formula & symmetry & case & experimental value & method & result \\
\hline
Sc$_2$Ni$_2$Si & Immm & - & - & r2SCAN & mass per unit volume 5.12 g/cm^3; ΔE vs. competing phases 20 meV atom⁻¹; cohesive energy (E$_{coh}$) 5.12 eV atom⁻¹; density of states at the Fermi level 0.74 per eV per atom \\
Ti5Nb & Cm & - & - & PBEsol & mass per unit volume 5.48 g/cm^3; ΔE vs. competing phases 54 meV atom⁻¹; density of states at the Fermi level 1.16 per eV per atom \\
fluorite-type PtGa$_2$ & - & - & - & r²SCAN+rVV10 & mass per unit volume 10.75 g/cm^3; ΔE vs. competing phases 10 meV atom⁻¹; cohesive energy (E$_{coh}$) 4.67 eV atom⁻¹; density of states at the Fermi level 0.35 per eV per atom \\
kagome FeSn & P6/mmm & - & - & r2SCAN & mass per unit volume 7.91 g/cm^3; ΔE vs. competing phases 72 meV atom⁻¹; cohesive energy (E$_{coh}$) 3.87 eV atom⁻¹; density of states at the Fermi level 0.45 per eV per atom \\
ZrMnRh2 & P4/mmm & - & - & r2SCAN & mass per unit volume 9.26 g/cm^3; ΔE vs. competing phases -77 meV atom⁻¹; cohesive energy (E$_{coh}$) 5.72 eV atom⁻¹; density of states at the Fermi level 0.27 per eV per atom \\
Ta2S & P4/nmm & - & - & optB86b-vdW & mass per unit volume 12.95 g/cm^3; ΔE vs. competing phases 40 meV atom⁻¹; density of states at the Fermi level 0.65 per eV per atom \\
Bi$_3$ScO$_6$ & R$\bar{3}$ & - & - & r2SCAN & mass per unit volume 8.00 g/cm^3; ΔE vs. competing phases 119 meV atom⁻¹; cohesive energy (E$_{coh}$) 4.60 eV atom⁻¹ \\
Sc$_3$PbS & Cmcm & - & - & r2SCAN & mass per unit volume 5.72 g/cm^3; ΔE vs. competing phases 17 meV atom⁻¹; cohesive energy (E$_{coh}$) 4.72 eV atom⁻¹; density of states at the Fermi level 0.76 per eV per atom \\
BaBiAs2 & C2/m & - & - & r²SCAN+rVV10 & mass per unit volume 6.75 g/cm^3; ΔE vs. competing phases 29 meV atom⁻¹; cohesive energy (E$_{coh}$) 3.44 eV atom⁻¹; density of states at the Fermi level 0.11 per eV per atom \\
Ba2HfO4 & I4/mmm & - & - & r2SCAN & mass per unit volume 7.34 g/cm^3; ΔE vs. competing phases -10 meV atom⁻¹; cohesive energy (E$_{coh}$) 6.54 eV atom⁻¹ \\
Ba$_8$Bi$_4$O$_3$ & I4/mmm & - & - & r²SCAN+rVV10 & mass per unit volume 6.27 g/cm^3; ΔE vs. competing phases 96 meV atom⁻¹; cohesive energy (E$_{coh}$) 4.22 eV atom⁻¹; density of states at the Fermi level 0.67 per eV per atom \\
LaYSe$_3$ & Cmcm & - & - & r2SCAN & mass per unit volume 5.57 g/cm^3; ΔE vs. competing phases -1 meV atom⁻¹; cohesive energy (E$_{coh}$) 5.41 eV atom⁻¹ \\
Zn$_2$MnGeO$_6$ & R3 & - & - & r²SCAN+U & mass per unit volume 5.99 g/cm^3; ΔE vs. competing phases 15 meV atom⁻¹ \\
1T-ZrS$_2$ & P$\bar{3}$m1 & - & density 3.81 g/cm³ & optB86b-vdW & mass per unit volume 3.83 g/cm^3; ΔE vs. competing phases -40 meV atom⁻¹ \\
Dy$_6$MoO$_{12}$ & R$\bar{3}$ & - & - & r2SCAN & mass per unit volume 8.23 g/cm^3; ΔE vs. competing phases -1 meV atom⁻¹ \\
Ta$_{54}$P & P4/mmm & spin-restricted & - & r2SCAN & mass per unit volume 16.37 g/cm^3; cohesive energy (E$_{coh}$) 7.87 eV atom⁻¹; density of states at the Fermi level 1.126 per eV per atom \\
spinel Co$_2$GeO$_4$ & - & - & - & r²SCAN+U & mass per unit volume 5.84 g/cm^3; ΔE vs. competing phases -14 meV atom⁻¹ \\
TaNb$_4$B$_4$ & I4/m & - & - & r2SCAN & mass per unit volume 8.26 g/cm^3; cohesive energy (E$_{coh}$) 7.03 eV atom⁻¹; density of states at the Fermi level 0.446 per eV per atom \\
Pd3S2 & R32 & - & - & r2SCAN & mass per unit volume 7.41 g/cm^3; ΔE vs. competing phases 116 meV atom⁻¹; cohesive energy (E$_{coh}$) 3.90 eV atom⁻¹; density of states at the Fermi level 0.36 per eV per atom \\
NdMn$_4$Al$_8$ & I4/mmm & - & - & r2SCAN & mass per unit volume 4.67 g/cm^3; ΔE vs. competing phases 9 meV atom⁻¹; density of states at the Fermi level 0.32 per eV per atom \\
Hf$_3$AlC$_2$ MAX phase & - & - & density 10.65 g/cm³ (theoretical density from lattice parameters) & r2SCAN & mass per unit volume 10.65 g/cm^3; cohesive energy (E$_{coh}$) 7.26 eV atom⁻¹; density of states at the Fermi level 0.219 per eV per atom \\
Y$_4$Ga$_3$Si & Pmm2 & - & - & r2SCAN & mass per unit volume 5.27 g/cm^3; ΔE vs. competing phases 2 meV atom⁻¹; cohesive energy (E$_{coh}$) 4.52 eV atom⁻¹; density of states at the Fermi level 0.49 per eV per atom \\
RaPt5Si12 & C2/m & - & - & r2SCAN & mass per unit volume 8.28 g/cm^3; ΔE vs. competing phases 15 meV atom⁻¹; cohesive energy (E$_{coh}$) 5.25 eV atom⁻¹; density of states at the Fermi level 0.17 per eV per atom \\
RbSH & I4/m & - & - & r²SCAN+rVV10 & mass per unit volume 2.97 g/cm^3; ΔE vs. competing phases -159 meV atom⁻¹; cohesive energy (E$_{coh}$) 3.01 eV atom⁻¹ \\
Bi3SbSe3 & P21/m & - & - & r²SCAN+rVV10 & mass per unit volume 7.31 g/cm^3; ΔE vs. competing phases 80 meV atom⁻¹; cohesive energy (E$_{coh}$) 2.89 eV atom⁻¹ \\
Y$_3$Co$_2$B$_2$N$_3$ & I4/mmm & - & - & r2SCAN & mass per unit volume 6.25 g/cm^3; ΔE vs. competing phases -3 meV atom⁻¹; cohesive energy (E$_{coh}$) 6.16 eV atom⁻¹; density of states at the Fermi level 0.21 per eV per atom \\
BiWO$_4$ & Cmcm & - & - & r²SCAN+rVV10 & mass per unit volume 9.39 g/cm^3; cohesive energy (E$_{coh}$) 5.65 eV atom⁻¹; density of states at the Fermi level 0.19 per eV per atom \\
La6WO12 & R-3 & no spin & - & r2SCAN & mass per unit volume 6.59 g/cm^3; cohesive energy (E$_{coh}$) 6.96 eV atom⁻¹ \\
Sc$_3$AsTe$_2$ & C2/m & - & - & r2SCAN & mass per unit volume 5.40 g/cm^3; ΔE vs. competing phases 41 meV atom⁻¹; cohesive energy (E$_{coh}$) 4.69 eV atom⁻¹; density of states at the Fermi level 0.58 per eV per atom \\
TbDy$_2$Pd & Pnma & - & - & PBEsol & mass per unit volume 9.38 g/cm^3; density of states at the Fermi level 1.05 per eV per atom \\
Ag$_2$SnSeS$_2$ & Cmc2$_1$ & - & - & r²SCAN+rVV10 & mass per unit volume 5.26 g/cm^3; ΔE vs. competing phases 40 meV atom⁻¹; cohesive energy (E$_{coh}$) 3.39 eV atom⁻¹ \\
Sc2CuSi3 & Fmmm & - & - & r2SCAN & mass per unit volume 4.00 g/cm^3; ΔE vs. competing phases 16 meV atom⁻¹; cohesive energy (E$_{coh}$) 4.97 eV atom⁻¹; density of states at the Fermi level 0.29 per eV per atom \\